{"formula": "GaN (gallium mononitride)", "case": "Au_Ga defect, charge 0, spin 1, about Cs symmetry, nucleus: Ga with 4 N at 1.93 to 1.95 Å, 3.32 Å from the atom with the most spin, mean of 2 alike", "xc": "r2SCAN on HSE06 geometries", "remark": "the ground state is unsure; the sign means little, as η is near 1", "⁶⁹Ga nuclear quadrupole coupling eQV_zz/h [MHz]": 5.44}